Calculated properties

## methylated amorphous SiO2 (a model of SiOCH), with 2.8 Si-CH3 and 1.4 OH per nm², reaction O-H* + Ru(cymene)(chd) → O-Ru(cymene)(chd·H)* (Ru(cymene)(chd) = (1,3-cyclohexadiene)(p-cymene)ruthenium) at a full inhibitor layer of (dimethylamino)trimethylsilane (bound by SiMe3(NMe2) + H* → SiC3H9* + C2H7N; 0.7 per nm²), 1.45 nm² cell, gas at 10 Pa
transition-state theory on ωB97M-V//r²SCAN+rVV10 results
remark: not checked against measurements; from a constrained structure, not a true saddle; one patch of a glass that a learned potential made; the slab may have a lower form; with estimated vibrations
Arrhenius activation energy referenced to the adsorbed state at 250 °C: 1.77 eV
decadic logarithm of the rate coefficient in s⁻¹ for reaction out of the adsorbed state at 250 °C: -5.2
lg(k_rev/s⁻¹), T = 250 °C: -0.2
log10 of the forward turnover frequency in s⁻¹ at 250 °C, neglecting the reverse reaction: -12.0